formula & case & theory & remark & ¹⁷O quadrupolar coupling constant C_Q [MHz] \\
\hline
a-InGaZnO4 (cooling rate 3 K/ps) & O atom (bonded to 3 In and 1 Ga; 3.50 Å from the defect) at interstitial H (charge -1; as a hydroxyl; nearest metals Ga at 2.5 Å, Zn at 2.5 Å, In at 2.6 Å, In at 2.6 Å and Zn at 3.3 Å) & LAK on r2SCAN geometries & such values missed their lab check; a learned potential made the glass; it may ionize in a larger cell; metals trap two of the electrons, and in HSE06 such forms are almost never as stable as charge +1 & -2.64 \\